crystal, symmetry, case, theory, average volume per atom [Å^3/atom]
HISe₂Y₂, "Pmm2, no. 25", +3% biaxial strain in the (010) plane, PET-MAD-S 1.6 (machine-learned potential), 26.2